Calculated properties

DFT (PBEsol) run on ZnCa2O2Cl2 [#139], external pressure of 15 GPa finished: calculated Eg = 1.52 eV
r2SCAN meta-GGA run on NbS2Cl2, two-dimensional (2D) nanosheet finished: average in-plane Young's modulus of the sheet = 56.96 N/m
DFT (PBEsol) run on NbO2 (niobium dioxide), two-dimensional (2D) nanosheet, uniaxial Δa/a0 = +0.8%, with a the shortest lattice vector (remark: doubtful: the cells may differ in a second way, such as a distortion that only some of them made, so their differences needn't come from the stated change) finished: electron work function = 7.07 eV
DFT (PBEsol) run on HfCs4GeCl12 [#166] finished: V/N = 30.1 Å^3/atom
MACE-MPA-0 (machine-learned potential) run on Pb2SnSe4 [Ama2] finished: wavenumber of the lowest-lying optical phonon at the Brillouin zone centre (negative if imaginary) = 18.44 1/cm
MACE-MPA-0 (machine-learned potential) run on InAuBaAs2 [#156], +3% [0001] uniaxial strain finished: V/N = 29.0 Å^3/atom
rev-vdW-DF2 run on TiMoSe3Te [#11], -0.5% [100] uniaxial strain (remark: doubtful) finished: lattice constant c = 12.52 Å
DFT (PBEsol) run on Fe (iron) [#139], under biaxial strain of -3% in the (100) plane finished: N(E) within ~0.4 eV of EF = 1.319 states/eV per atom, largest atomic spin magnetic moment = 1.222 μB [observed: unstrained Fe (γ (fcc)): ordered moment = 0.7 μB (for Fe, precipitates in fcc copper, 1.5-4.6 K, neutron diffraction)]
DFT (PBEsol) run on ordered Mg0.25Zn0.75S [#26] finished: configurational energy (Pmn21 ordering taken as zero) = 0.613 meV per atom
MACE-MPA-0+D3(BJ) (machine-learned potential) run on MoSe2, sheet, -0.5% biaxial strain in its plane finished: E_strained − E_unstrained = 0.688 meV per atom, average in-plane stress σ2D (+ tensile, − compressive) = -0.726 N/m
DFT (PBEsol) run on AuIn [P3m1] finished: calculated Eg = 0.00 eV [observed: AuIn (phase not stated): band gap = 0 eV (a metal, no gap)]
HSE06 hybrid DFT run on ScSbSeTe2, sheet (remark: doubtful) finished: IP = 6.23 eV
DFT (PBE) run on γ-SnCu3 finished: N(E) within ~0.2 eV of EF = 0.219 states/eV per atom, average vF = 12.15 10⁵ m/s
DFT (PBE) run on Fe2IrNi5 [I4/mmm] finished: V/N = 11.7 Å^3/atom
DFT (PBEsol) run on ordered Zr0.5Ti0.5O2 [#31], under biaxial strain of +2% in the (001) plane finished: maximum distance from O to its first-shell neighbors = 2.071 Å, out-of-plane strain ε⊥ for the (001) orientation = -3.213 %
MACE-MPA-0 (machine-learned potential) run on VCu2LaBa2O8 [#123] finished: B0 = 104 GPa
GW (G0W0@PBE) run on ordered WS1.5Te0.5 [#156] finished: calculated Eg (direct) = 1.560 eV
DFT (PBE) run on TaHf4C5 [#166] finished: N(E) within ~0.2 eV of EF = 0.209 states/eV per atom
PET-OMat-S (machine-learned potential) run on ordered Sn0.1Si0.4Ge0.5 [#82] finished: single-crystal elastic constant C44 = 56.92 GPa, isotropic Poisson ratio (VRH) = 0.212, Vickers hardness HV from an empirical formula = 7.012 GPa, polycrystalline longitudinal elastic wave velocity vl = 5.475 km/s, polycrystalline shear wave velocity = 3.308 km/s, θD from the mean sound velocity = 381.4 K
DFT (PBE) run on BAl2N3 [#71] (remark: without LO-TO splitting) finished: maximum zone-center phonon frequency (no LO-TO splitting) = 789 1/cm
HSE06@PBE run on CdZn3S2Te2 [P-4m2], +1.6% biaxial strain in the (001) plane finished: calculated Eg = 1.63 eV
DFT (PBE) run on MgV2O6 (magnesium metavanadate) [#12], external pressure of 2.5 GPa finished: unit cell dimension a = 9.693 Å, cell parameter along the b axis = 3.387 Å, lattice constant c = 7.129 Å, theoretical density = 3.172 g/cm³, mean nearest-neighbour (NN) spacing = 1.742 Å, minimum first-shell coordination distance d_min of V = 1.640 Å
DFT (PBE) run on Cr3InO4Cl4, two-dimensional (2D) nanosheet, both in-plane lattice constants changed by -1.5% finished: total magnetic moment per atom = 0.75 μ_B/atom
DFT (PBEsol) run on ordered Sn0.5Ge0.5O2 [#13], under biaxial strain of -2.4% in the (100) plane (remark: without LO-TO splitting) finished: maximum zone-center phonon frequency (no LO-TO splitting) = 779 1/cm